{"formula": "tetragonal TiNb4N10", "sg": "P4/mmm, No. 123", "xc": "r2SCAN", "density ρ [g cm⁻³]": 5.25, "energy relative to competing phases [meV atom⁻¹]": 148, "cohesive energy [eV atom⁻¹]": 6.11, "DOS at E_F [per eV per atom]": 0.35}
{"formula": "rhombohedral ZrBe4C3", "sg": "R-3m, No. 166", "xc": "r2SCAN", "E_f [eV atom⁻¹]": -0.41}